First-principles data

| Crystal | System | Theory | Remark | Result |
|---|---|---|---|---|
| wurtzite Ga₀.₆₇Sc₀.₃₃N(0001) capacitor with short-circuited Ag(111) electrodes | sharp-interface monodomain model, 8 cation planes, ordered supercell with zigzag minority-cation chains, Ag (fcc, Fm-3m) strained to the film's in-plane cell | LDA on r2SCAN+rVV10 geometries | the same calculation in r2SCAN+rVV10 missed its lab check; includes any change in the interface's bonding | change in electron Schottky barrier height on polarization reversal (P away from minus toward the electrode) 0.72 eV |
| tetragonal (P4mm) PbZr₀.₅Ti₀.₅O₃(001) sandwiched between short-circuited Ag(001) electrodes | 16 cation planes thick, ending in (Zr,Ti)O2 below and PbO above, ordered alloy, fcc Ag strained to fit the film, single domain, at the top electrode | TASK on r2SCAN+rVV10 geometries | the same calculation in r2SCAN+rVV10 missed its lab check; sensitive to the k-mesh; an interface reacted; includes any change in the interface's bonding | change in electron Schottky barrier height on polarization reversal (P away from minus toward the electrode) 0.32 eV |
| a shorted capacitor of wurtzite Ga0.67Sc0.33N (0001) between Ni-ended NiAl(001) electrodes | 8 cation planes thick, ordered alloy with zigzag chains of the rarer cation, CsCl-type NiAl strained to fit the film, abrupt single-domain model | PBEsol with a finer k-mesh on r2SCAN+rVV10 geometries | the same calculation in r2SCAN+rVV10 missed its lab check; includes any change in the interface's bonding | change in electron Schottky barrier height on polarization reversal (P away from minus toward the electrode) 0.44 eV |
| wurtzite ZnO(0001) capacitor with shorted NiAl(110) electrodes | 8 cation layers thick, CsCl-type NiAl strained to match the film, abrupt interfaces, single domain | r2SCAN+rVV10 | this method missed its lab check; carriers spilled into the film in r2SCAN+rVV10, so barriers and fields reflect a pinned band edge, not the interface; includes any change in the interface's bonding | change in electron Schottky barrier height on polarization reversal (P away from minus toward the electrode) -1.11 eV; effective screening length λ_eff -0.054 Å |
| tetragonal (P4mm) PbZr₀.₅Ti₀.₅O₃(001) sandwiched between short-circuited Cu(001) electrodes | 16 cation planes thick, ending in (Zr,Ti)O2 below and PbO above, ordered alloy, fcc Cu strained to fit the film, single domain, at the top electrode | RPBE on r2SCAN+rVV10 geometries | the same calculation in r2SCAN+rVV10 missed its lab check; an interface reacted; a band edge may be pinned at the Fermi level; includes any change in the interface's bonding | change in electron Schottky barrier height on polarization reversal (P away from minus toward the electrode) 0.08 eV |
| short-circuited TiN(111)/Pca2_1-Hf₀.₅Zr₀.₅O₂(001)/TiN(111) heterostructure with each electrode terminated by its Ti plane | 8 cation planes thick, ordered alloy, rock-salt TiN strained to fit the film, abrupt single-domain model, polarization counted from cubic fluorite, with Zr in place of all the outermost cations at its top interface, at the top electrode | PBEsol with a finer k-mesh on r2SCAN+rVV10 geometries | the same calculation in r2SCAN+rVV10 missed its lab check; electrons in the film probably pin an interface's barrier; includes any change in the interface's bonding | change in electron Schottky barrier height on polarization reversal (P away from minus toward the electrode) 0.52 eV |
| polar Pca2_1 Hf₀.₅Zr₀.₅O₂(001) slab between two RuAl(110) electrodes held at the same potential | 8 cation planes thick, ordered alloy, CsCl-type RuAl strained to fit the film, abrupt single-domain model, polarization counted from cubic fluorite, with 1 O removed for each outermost cation at its top interface, at the bottom electrode | PBEsol on r2SCAN+rVV10 geometries | the same calculation in r2SCAN+rVV10 missed its lab check; a band edge may be pinned at the Fermi level; includes any change in the interface's bonding | change in electron Schottky barrier height on polarization reversal (P away from minus toward the electrode) -0.33 eV |
| shorted capacitor of tetragonal (P4mm) PbZr0.5Ti0.5O3 (001) between Ru(0001) electrodes | 11 cation planes thick, ending in PbO, ordered alloy, hcp Ru strained to fit the film, single domain | RPBE on r2SCAN+rVV10 geometries | the same calculation in r2SCAN+rVV10 missed its lab check; an interface reacted; includes any change in the interface's bonding | change in electron Schottky barrier height on polarization reversal (P away from minus toward the electrode) -0.58 eV |
| polar o-phase (Pca21) Hf₀.₅Zr₀.₅O₂ (001) layer between two grounded Mo (001) contacts | single-domain cation-ordered film of 8 cation layers, sharp interfaces, bcc Mo electrodes strained to the film lattice, P relative to cubic fluorite | PBEsol with a finer k-mesh on r2SCAN+rVV10 geometries | the same calculation in r2SCAN+rVV10 missed its lab check; the electrode is strained by up to 5.6%; includes any change in the interface's bonding | change in electron Schottky barrier height on polarization reversal (P away from minus toward the electrode) -0.41 eV |
| polar Pca2_1 ZrO₂(001) slab between the (0001) faces of two zirconium electrodes shorted together | hcp zirconium constrained to the film's in-plane cell, film 8 cationic layers thick, one domain, sharp interfaces, polarization defined against the cubic fluorite parent | PBEsol on r2SCAN+rVV10 geometries | the same calculation in r2SCAN+rVV10 missed its lab check; the electrode is strained by up to 6.2%; an electrode reconstructed; includes any change in the interface's bonding | change in electron Schottky barrier height on polarization reversal (P away from minus toward the electrode) 0.14 eV |
| wurtzite Al₀.₆₇Sc₀.₃₃N(0001) capacitor with short-circuited Mo(110) electrodes | 8 cation planes thick, ordered alloy with zigzag chains of the rarer cation, bcc Mo strained to fit the film, abrupt single-domain model, with Pt in place of the metal of the electrode's first plane at its top interface, at the bottom electrode | r2SCAN+rVV10 | this method missed its lab check; an electrode reconstructed; includes any change in the interface's bonding | change in electron Schottky barrier height on polarization reversal (P away from minus toward the electrode) -0.30 eV; effective screening length λ_eff -0.013 Å |
| short-circuited TiN(111)/Pca2_1-ZrO₂(001)/TiN(111) heterostructure with each electrode terminated by its Ti plane | 8 cation planes thick, rock-salt TiN strained to fit the film, abrupt single-domain model, polarization counted from cubic fluorite, with 1/2 H added for each outermost cation at its top interface, at the bottom electrode | r2SCAN+rVV10 | this method missed its lab check; a band edge is near the Fermi level in r2SCAN+rVV10, so carriers may spill into the film; electrons in the film probably pin an interface's barrier; includes any change in the interface's bonding | change in electron Schottky barrier height on polarization reversal (P away from minus toward the electrode) 0.65 eV |
| wurtzite Al₀.₈₆Sc₀.₁₄N(0001) film sandwiched between N-terminated NbN(111) electrodes under short-circuit conditions | 8 cation monolayers, zigzag-chain minority-cation order, rs-NbN epitaxially strained to the film, single-domain state | TASK on r2SCAN+rVV10 geometries | the same calculation in r2SCAN+rVV10 missed its lab check; an electrode reconstructed; an interface reacted; includes any change in the interface's bonding | change in electron Schottky barrier height on polarization reversal (P away from minus toward the electrode) 0.57 eV |
| wurtzite AlN(0001) film sandwiched between Ti-terminated TiN(111) electrodes under short-circuit conditions | 8 cation planes thick, rock-salt TiN strained to fit the film, abrupt single-domain model, with 1/3 N removed for each outermost cation at its top interface, at the top electrode | LDA on r2SCAN+rVV10 geometries | the same calculation in r2SCAN+rVV10 missed its lab check; sensitive to spin; includes any change in the interface's bonding | change in electron Schottky barrier height on polarization reversal (P away from minus toward the electrode) -0.64 eV |
| short-circuited TiN(111)/Pca2_1-HfO₂(001)/TiN(111) heterostructure with each electrode terminated by its Ti plane | 8 cation planes thick, rock-salt TiN strained to fit the film, abrupt single-domain model, polarization counted from cubic fluorite, with 1 O removed for each outermost cation at its top interface, at the top electrode | TASK on r2SCAN+rVV10 geometries | the same calculation in r2SCAN+rVV10 missed its lab check; electrons in the film probably pin an interface's barrier; includes any change in the interface's bonding | change in electron Schottky barrier height on polarization reversal (P away from minus toward the electrode) 1.40 eV |
| wurtzite Al₀.₈₆Sc₀.₁₄N(0001) capacitor with short-circuited Ni(111) electrodes | sharp-interface monodomain model, 8 cation planes, ordered supercell with zigzag minority-cation chains, Ni (fcc, Fm-3m) strained to the film's in-plane cell | r2SCAN+rVV10 | this method missed its lab check; includes any change in the interface's bonding | change in electron Schottky barrier height on polarization reversal (P away from minus toward the electrode) -0.25 eV; effective screening length λ_eff -0.009 Å |
| shorted capacitor of wurtzite Al0.67Sc0.33N (0001) on Mo(110) and under Ru(0001) | 8 cation planes thick, ordered alloy with zigzag chains of the rarer cation, bcc Mo and hcp Ru strained to fit the film, abrupt single-domain model, at the top electrode | PBEsol on r2SCAN+rVV10 geometries | the same calculation in r2SCAN+rVV10 missed its lab check; includes any change in the interface's bonding | change in electron Schottky barrier height on polarization reversal (P away from minus toward the electrode) -0.07 eV |
| MoN(0001)/w-Al₀.₈₆Sc₀.₁₄N(0001)/MoN(0001) junction in short circuit with N termination of both electrodes | single-domain ordered alloy film of 8 cation planes, less abundant cation in zigzag chains, atomically sharp contacts to NiAs-type MoN strained to the film | RPBE on r2SCAN+rVV10 geometries | the same calculation in r2SCAN+rVV10 missed its lab check; an electrode reconstructed; sensitive to spin; includes any change in the interface's bonding | change in electron Schottky barrier height on polarization reversal (P away from minus toward the electrode) -0.68 eV |
| polar o-phase (Pca21) Hf₀.₅Zr₀.₅O₂ (111) layer between two grounded Pt (111) contacts | 6 cation planes thick, ordered alloy, fcc Pt strained to fit the film, abrupt single-domain model, polarization counted from cubic fluorite, with Si in place of all the outermost cations at its top interface, at the top electrode | PBEsol on r2SCAN+rVV10 geometries | the same calculation in r2SCAN+rVV10 missed its lab check; an electrode reconstructed; rough, as the potential in the film isn't linear; includes any change in the interface's bonding | change in electron Schottky barrier height on polarization reversal (P away from minus toward the electrode) 1.61 eV |
| wurtzite Al₀.₇₅Y₀.₂₅N(0001) capacitor with short-circuited Ni(111) electrodes | sharp-interface monodomain model, 8 cation planes, ordered supercell with zigzag minority-cation chains, Ni (fcc, Fm-3m) strained to the film's in-plane cell | r2SCAN+rVV10 | this method missed its lab check; includes any change in the interface's bonding | change in electron Schottky barrier height on polarization reversal (P away from minus toward the electrode) -0.42 eV; effective screening length λ_eff -0.016 Å |